| Formula | Symmetry | Case | Functional | Remark | Result |
|---|---|---|---|---|---|
| alpha-Al2O3 | R-3c | Zr substitutional on Al, lowest formation energy configuration for each q | HSE06 hybrid DFT | the supercell may bias an open shell's anisotropy; not checked against measurements | formation energy change ΔE_form at the VBM for defect charge -1 and a -1.5% hydrostatic change in cell volume 354 meV; formation energy change ΔE_form at the VBM for defect charge -1 and a +1.5% hydrostatic change in cell volume -346 meV; change in defect formation energy at -2% biaxial strain in the (001) plane for charge state -1, with the Fermi level at the VBM 775 meV; change in defect formation energy at +2% biaxial strain in the (001) plane for charge state -1, with the Fermi level at the VBM -968 meV; ΔE_form (-1% strain, uniaxial stress ∥ [100], q = -1, E_F at VBM, most stable orientation) 130 meV; ΔE_form (+1% strain, uniaxial stress ∥ [100], q = -1, E_F at VBM, most stable orientation) -177 meV |
| 4H-SiC | - | Hg substitutional on Si, lowest formation energy configuration for each q | HSE06 hybrid DFT | not checked against measurements | ΔE_f (q = 0) at a hydrostatic volume change ΔV/V_0 = -1.5% 238 meV; ΔE_f (q = 0) at a hydrostatic volume change ΔV/V_0 = +1.5% -232 meV; strain-induced shift in formation energy under -2% in-plane biaxial strain on (001), charge state q = 0 401 meV; strain-induced shift in formation energy under +2% in-plane biaxial strain on (001), charge state q = 0 -426 meV; change in defect formation energy at -1% strain under uniaxial stress along [100] for charge state 0, most favorable orientation 78 meV; change in defect formation energy at +1% strain under uniaxial stress along [100] for charge state 0, most favorable orientation -87 meV |